r2SCAN meta-GGA predicts that the (10-10) surface of Mn4Co3 [R-3] has a WF of 4.21 eV.
r2SCAN meta-GGA predicts that the (110) surface of HfTa3Si2 [Fmm2] has a WF of 3.93 eV.
r2SCAN meta-GGA gives the (1 0 2) AuNb surface [P4/nmm] a WF of 4.35 eV.
r2SCAN meta-GGA predicts that the (1 1 0) As2FeV surface [Pbcn] has a WF of 4.89 eV.
r2SCAN meta-GGA predicts that the (11-20) Ir2RuSi2 surface [P-3m1] has a WF of 4.92 eV.
r2SCAN meta-GGA gives the (01-15) surface of Li3Al2 [R-3m] a WF of 3.84 eV.
r2SCAN meta-GGA gives the (1 3 0) SnV3 surface [Cmcm] a WF of 4.11 eV.
r2SCAN meta-GGA predicts that the (2 1 0) MnSiV6 surface [Pm-3] has a WF of 3.97 eV.
r²SCAN+rVV10 gives the (10-12) Cd2Sr surface [P6/mmm] a WF of 3.02 eV.
r2SCAN meta-GGA gives the (111) surface of YIn2Sn [P4/mmm] a WF of 3.94 eV.
r2SCAN meta-GGA gives the (1 0 1) NNi2Si2Sr surface [I4/mmm] (nonmagnetic calculation) a WF of 2.29 eV.
r2SCAN meta-GGA predicts that the (1 0 0) Ag8Al2Ga surface [C2/m] has a WF of 4.24 eV.
r2SCAN meta-GGA predicts that the (5 1 -1) Co2Ni5 surface [C2/c] has a WF of 4.78 eV.
r2SCAN meta-GGA predicts that the (0 0 1) Ga2Mg7Pd2 surface [C2/m] has a WF of 3.62 eV.
r²SCAN+rVV10 predicts that the (3 0 -2) Ga4La2Sc3 surface [P2_1/c] has a WF of 3.36 eV.
r2SCAN meta-GGA gives the (1 3 1) Mg5Sc surface [Cmmm] a WF of 3.77 eV.
r2SCAN meta-GGA predicts that the (10-11) GaNi3Sn2 surface [P6/mmm] (nonmagnetic calculation) has a WF of 4.56 eV.
r²SCAN+rVV10 predicts that the (2 0 1) As4Sc3Th surface [Cmmm] has a WF of 3.63 eV.
r2SCAN meta-GGA predicts that the (210) surface of B20 PtAl [P213] has a WF of 4.64 eV.
r2SCAN meta-GGA gives the (0 0 1) α-Si2Th surface a WF of 4.38 eV.
r2SCAN meta-GGA gives the (0 0 1) Ge2KNi2 surface [I4/mmm] (nonmagnetic calculation) a WF of 1.32 eV.
r²SCAN+rVV10 predicts that the (10-11) N2Tm3 surface [P-3m1] has a WF of 3.02 eV.
r2SCAN meta-GGA predicts that the (10-12) HfN3Y2 surface [P-3m1] has a WF of 1.62 eV.
r²SCAN+rVV10 gives the (1 1 2) CPRu2Y surface [Cmcm] a WF of 4.13 eV.
r²SCAN+rVV10 predicts that the (3 3 1) Al2CLu6 surface [Fm-3m] has a WF of 3.66 eV.
r2SCAN meta-GGA predicts that the (0 2 1) N5Zr8 surface [C2/m] has a WF of 3.34 eV.
r²SCAN+rVV10 predicts that the (1 1 1) Ag3BiSe4 surface [C2/m] has a WF of 4.77 eV.
r2SCAN meta-GGA gives the (01-12) Cu2LaScSi2 surface [P-3m1] a WF of 3.50 eV.
r2SCAN meta-GGA gives the (1 0 0) O4RuTa surface [I4_1md] a WF of 5.43 eV.
r2SCAN meta-GGA predicts that the (1 0 0) AuIrTe4 surface [P2/m] has a WF of 5.19 eV.
r2SCAN meta-GGA predicts that the (21-30) MgN3Ta2 surface [P6_3/mcm] has a WF of 3.40 eV.
r2SCAN meta-GGA predicts that the (1 0 3) CeCo2Si2 surface [I4/mmm] has a WF of 3.80 eV.